crystal & case & theory & remark & result \\
\hline
W2B on F-terminated diamond(001) & - & r²SCAN & - & specific interface energy γi -1.45 J/m2 \\
MoSi2(110)/Si(001) contact with In dopant atoms on interfacial Si sites & at a coverage of 1.12 × 10¹⁴ atoms cm⁻² & r²SCAN & an idealized interface; this method failed its lab check & electron Schottky barrier height 0.60 eV; Schottky barrier height for holes 0.18 eV \\
Pm-3m RuAl(100) on I4/mmm Ba2SnO4(001) & - & r2SCAN+rVV10 & - & minimum distance across the interface d_min 2.19 Å; interface dipole potential step ΔV 3.09 eV \\
monolayer SnS stacked on monolayer In2Se3-tet & - & r2SCAN+rVV10 with HSE06 band edges & this method failed a lab check: barrier for holes & hole barrier from In2Se3-tet into SnS -0.383 eV \\
film of MoO2(001) (P4_2/mnm) on KI(100) (Fm-3m) & - & r2SCAN+rVV10 with HSE06 band edges & this method failed a lab check: a barrier's change between two metals on one substrate & electron Schottky barrier 2.26 eV; hole Schottky barrier 2.46 eV \\
ZrGa2/GaN(0001) & - & r2SCAN with HSE06 band edges & this method failed its lab check & electron Schottky barrier 0.68 eV; hole Schottky barrier 2.47 eV \\
I-42d CuInS2(110) on F-43m GaAs(110) & - & r2SCAN+rVV10 & - & interface separation work (W_sep) 1.43 J/m2; closest atomic contact across the interface 2.35 Å; interfacial dipole shift 0.11 eV \\
interface between Ta(110) and TiB(101) & - & r2SCAN+rVV10 & - & work of interfacial separation per unit area 5.62 J/m2; work of adhesion (lesser of the work of separation and twice the metal surface energy) 5.62 J/m2; equilibrium contact angle 15 °; interfacial distance 1.63 Å \\
crystalline Ta3ZrN4 on amorphous ZrO2 with 7 O/nm² between them & - & r²SCAN & a learned potential made the glass & separated-electrode WF 5.510 eV \\
film of ErMg(110) (Pm-3m) on SrCaGe(001) (Pnma) & - & r2SCAN+rVV10 with HSE06 band edges & this method failed a lab check: a barrier's change between two metals on one substrate; 4f levels left out & electron Schottky barrier 0.23 eV; hole Schottky barrier 0.63 eV \\
Te(10-10) (P3_121)/CrN(100) (Fm-3m) interface & - & r2SCAN+rVV10 with HSE06 band edges & - & hole barrier from Te into CrN 0.55 eV; electron barrier from CrN into Te -0.66 eV \\
crystalline MoAlN2 deposited on a-HfO2, with 7 interfacial O atoms per nm² & - & r²SCAN & a learned potential made the glass & separated-electrode WF 5.082 eV \\
Fm-3m HfB12(111) on P6322 BaAl2O4(0001) & - & r2SCAN+rVV10 & - & minimum distance across the interface d_min 1.40 Å; interface dipole potential step ΔV 4.85 eV \\
film of Tl(10-10) (P6_3/mmc) on Ba2HfS4(001) (I4/mmm) & - & r2SCAN+rVV10 with HSE06 band edges & this method failed a lab check: a barrier's change between two metals on one substrate & electron Schottky barrier -0.02 eV; hole Schottky barrier 1.65 eV \\
AgInSe2(110) (I-42d)/CuI(110) (F-43m) interface & - & HSE & not checked against measurements & hole barrier from AgInSe2 into CuI -0.50 eV; electron barrier from CuI into AgInSe2 -2.16 eV \\
TaN(100) (Fm-3m) on top of CdCN2(11-20) (R-3m) & - & r2SCAN+rVV10 & this method failed a lab check: work of separation & interface separation energy 1.41 J/m2 \\
Im-3m Ta(100) on Pmn21 Cu2MgSiSe4(010) & - & r2SCAN+rVV10 & - & minimum distance across the interface d_min 2.57 Å; interface dipole potential step ΔV -0.39 eV \\
CaSi/diamond(100) & - & r²SCAN & - & specific interface energy γi 3.94 J/m2 \\
Ir2Si/AlN(10-10) & - & r2SCAN with HSE06 band edges & this method failed its lab check & electron Schottky barrier 2.86 eV; hole Schottky barrier 2.74 eV \\
CdSe(110) (F-43m)/InAs(110) (F-43m) interface & - & r2SCAN+rVV10 & this method missed its lab check & electron barrier from InAs into CdSe 0.19 eV \\
ScP/SiGe(110) & - & r²SCAN & - & specific interface energy γi 0.94 J/m2 \\
P63/mmc Zr2N2S(0001) on Fd-3m Ge(111) & - & r2SCAN+rVV10 with HSE06 band edges & - & hole barrier from Zr2N2S into Ge -1.09 eV; electron barrier from Ge into Zr2N2S -0.33 eV \\
Ag3PS4(010) (Pmn2_1)/CaWO4(112) (I4_1/a) interface & - & r2SCAN+rVV10 with HSE06 band edges & - & hole barrier from Ag3PS4 into CaWO4 2.62 eV; electron barrier from CaWO4 into Ag3PS4 -0.67 eV \\
La2O3(0001) (P-3m1) on top of NiSi(001) (Pnma) & - & r2SCAN+rVV10 & this method missed its lab check & film material's bulk k-value (static, out-of-plane) 24.9; optical dielectric constant of the film's bulk crystal along the film normal 4.42 \\
a-Al0.7Hf0.3O1.2N0.3 on ML MoS2 & - & r2SCAN with hybrid band edges & a learned potential made the glass; this method failed its lab check & electron barrier from MoS2 into Al0.7Hf0.3O1.2N0.3 2.07 eV; hole barrier from MoS2 into Al0.7Hf0.3O1.2N0.3 1.207 eV \\
film of Ni3Se2(10-11) (R32) on GaSb(110) (F-43m) & - & r2SCAN+rVV10 with HSE06 band edges & this method failed a lab check: a barrier's change between two metals on one substrate & electron Schottky barrier 0.50 eV; hole Schottky barrier 0.12 eV \\
Te(10-10) (P3_121)/LaP(100) (Fm-3m) interface & - & r2SCAN+rVV10 with HSE06 band edges & - & hole barrier from Te into LaP 0.31 eV; electron barrier from LaP into Te 0.65 eV \\
NiGe/InAlP2(110) & - & r2SCAN with HSE06 band edges & this method failed a lab check: a barrier's change between two contacts on one III–V crystal; this method failed a lab check: a barrier's change between two nitrides or other such compounds on Si or Ge & electron Schottky barrier 0.97 eV; hole Schottky barrier 1.26 eV \\
F-43m BeSe(110) on Fm-3m Mg2Si(110) & - & r2SCAN+rVV10 with HSE06 band edges & - & hole barrier from BeSe into Mg2Si -1.44 eV; electron barrier from Mg2Si into BeSe 1.36 eV \\
film of Yb3Si5(10-10) (P-62m) on BeO(10-10) (P6_3mc) & - & r2SCAN+rVV10 with HSE06 band edges & this method failed a lab check: a barrier's change between two metals on one substrate & electron Schottky barrier 4.74 eV; hole Schottky barrier 4.86 eV \\
TaRu(101) (P4/mmm) on top of GeSb2Te4(0001) (R-3m) & - & r2SCAN+rVV10 & this method failed a lab check: work of separation & interface separation energy 2.00 J/m2 \\
RhPb2/AlGaSb2(001) & - & r2SCAN with HSE06 band edges & this method failed its lab check & electron Schottky barrier 0.53 eV; hole Schottky barrier 0.32 eV \\